compound & system & method & remark & result \\
\hline
N on O's site in amorphous Ga-Zn oxide (Ga:Zn = 5:1) & at an O site originally bonded to Ga at 1.84 Å, Ga at 1.86 Å, Ga at 2.01 Å, Fermi level at the conduction band minimum, against ½N2 and ½O2 & r2SCAN meta-GGA & a learned potential made the glass; not checked against measurements, and a related check on crystals missed; a single hole may be bound too weakly; one site in one model; may include the glass's own relaxation & formation energy (charge 0) 4.50 eV \\
gas-phase dissociative electron attachment e⁻ + CoCp(NMe3) → Co(NMe3)⁻ (as loosely held pieces) + Cp & - & r²SCAN-D4//ωB97X-D3(BJ) & not checked against measurements & thermochemical threshold energy at 0 K 3.36 eV \\
amorphous CaMgSi2O6 with one added In atom & Fermi energy at midgap & DD-PBE0 on r²SCAN geometries & not checked against measurements; a learned potential made the glass & most stable charge state 3 e \\
substitutional In on an Hf site near the amorphous HfO2/amorphous In3GaZn2O8 interface & a-HfO2, 5.7 Å from interface 1, 6-fold O-coordinated site, E_F = VBM of a-In3GaZn2O8, μ referenced to tetragonal In and hcp Hf & r2SCAN meta-GGA & one site in one model; not checked against measurements & formation energy (charge -1) 7.39 eV \\
interstitial oxygen in amorphous gallium zinc oxide (Ga:Zn = 1:2) & where the defect of charge 0 is a peroxide species, first O coordinated to Ga at 1.86 Å and Zn at 2.09 Å, second to Zn at 1.91 and 2.12 Å & HSE06 hybrid DFT & a learned potential made the glass; not checked against measurements, and a related check on crystals missed; one site in one model & transition level above valence band (0/-2) 1.39 eV \\
uncovered (111) face of aluminum & C atom (in C6H7; bonded to 3 C, and to Al of the surface) of reacted Pt(MeCp)Me3 (split into C3H9Pt (on Al) and C6H7 (on Al)), coverage 0.91 × 10¹⁴ cm⁻² & r²SCAN ΔSCF on r²SCAN+rVV10 geometries & not checked against measurements; other products may be lower & initial-state part of the C 1s shift (relative to C bonded to 3 C and Pt in gaseous Pt(MeCp)Me3, after adding the adsorbate-free surface's work function) 0.41 eV \\
gaseous SiH2(NEt2)2 & name: bis(diethylamino)silane (BDEAS) & G0W0@ωB97X-D3(BJ)//ωB97X-D3(BJ) & not checked against measurements & binding energy of occupied level 18 (counted from the highest, with levels of like energy grouped) 20.8 eV; binding energy of occupied level 19 (counted from the highest, with levels of like energy grouped) 23.0 eV; binding energy of occupied level 20 (counted from the highest, with levels of like energy grouped) 24.3 eV; binding energy of occupied level 21 (counted from the highest, with levels of like energy grouped) 27.6 eV \\
(111) surface of iridium with 25% of its fcc hollows occupied by oxygen in a 2×2 superstructure & Cl atom (bonded to W, and to Ir of the surface; Cl-W 2.58 Å, Cl-surface Ir 2.40 Å) of intact adsorbed WOCl4, coverage 0.98 × 10¹⁴ cm⁻² & r²SCAN ΔSCF on r²SCAN+rVV10 geometries & its lab check passed, but had no case like this; partly dissociated, with a bond stretched by over 18%; at best metastable, as a reacted form is lower; a bond of the surface opens & core-level Cl 2p3/2 binding energy (from the Fermi level, calibrated to one measured line) 197.99 eV \\
interstitial C at the Σ17 (1 -5 5)/(-7 -1 1) asymmetric grain boundary (61.9°) in fluorite CoSi2 & site ranked 14 of 107 by stability with a machine-learned interatomic potential (1 = most stable), 0.99 solute atoms/nm² & r2SCAN meta-GGA & not checked against measurements & segregation energy from its most stable site in bulk CoSi2 (negative if bound) 0.00 eV \\
a-InZnO (In:Zn = 5:1) & O atom (bonded to 4 In at 2.14 to 2.43 Å), pristine structure from quench run 7 & r²SCAN with semicore states & such values missed their lab check; a learned potential made the glass & quadrupole coupling C_Q of ¹⁷O -2.68 MHz \\
amorphous In-Ga-Zn-O (In:Ga:Zn = 3:1:1) & In atom (bonded to 5 O at 2.00 to 2.23 Å), pristine structure from quench run 6 & r²SCAN with semicore states & such values missed their lab check, which had only other elements; a learned potential made the glass & quadrupole coupling C_Q of ¹¹⁵In -286 MHz \\
bare bixbyite Y2O3(111) & ligand transfer O* + Hacnac → O-H* + acnac* (acnac = 4-iminopent-2-en-2-olate), which hands acnac to a top Y atom (originally bonded to 5 O), 1.94 nm² cell & ωB97M-V//r²SCAN+rVV10 & not checked against measurements & adsorption energy before reaction (negative if bound) -2.00 eV \\